Calculated properties

According to hybrid DFT (HSE06), an Y atom occupying a W lattice site in 2H-tungsten disulfide in P63/mmc has a minimum Y–S interatomic distance in charge state -3 of 2.56 Å and an off-center displacement of Y (charge state -3) of 0.01 Å.